With r²SCAN ΔSCF, we obtain for the Sr_Hf–Li_i center in monoclinic HfO2 in P2_1/c (charge -1, atom: Sr with 7 O at 2.28 to 2.51 Å, part of the defect) (remark: such values missed their lab check, which had only other elements) a Sr 3d BE shift referenced to the strontium-on-hafnium defect with charge -2 of 0.30 eV, a Sr 3d BE shift due to initial-state effects, relative to the Sr-on-Hf defect at q = -2 of 0.29 eV and a final-state contribution to the Sr 3d core-level shift relative to Sr on the Hf site in charge state -2 of 0.01 eV.